{"compound": "4H-carborundum", "system": "C on the Si site neighboring a Ti substitutional on Si (C_Si–Ti_Si), polytype 4H, defect charge -1, local symmetry C1", "method": "RPBE at r²SCAN's lattice", "mean distance from C to 2 C neighbours (for the defect's C, 96-site cell, one k-point) [Å]": 1.625}